Computed values

Calculations on HCHO* dissociation to HCO* + H* on F/Ru(0001) with 11.8 F atoms/nm² (supercell area of 1.02 nm²) with harmonic transition-state theory on RPBE//rev-vdW-DF2 (remark: the barrier may be far too high, as the path may not begin at the reactant's lowest pose; any barrier to entering the layer is left out) yield a log₁₀ of the reaction probability per gas-surface collision at 300 °C, without blocking by the layer of -10.4. With harmonic transition-state theory on RPBE//rev-vdW-DF2, we obtain for the reaction HCOOH* → COOH* + H* on Mo(321) precovered with 6.3 Br per nm² (1.11 nm² cell) (remark: any barrier to entering the layer is left out) a log₁₀ of the reaction probability per gas-surface collision at 300 °C, without blocking by the layer of -10.4.